Compound	Symmetry	System	Theory	Remark	Density of states within about 0.2 eV of the Fermi level [states/eV per atom]
BaSbAs	#11	+1% strain applied along the [001] axis	DFT-r2SCAN	doubtful	0.292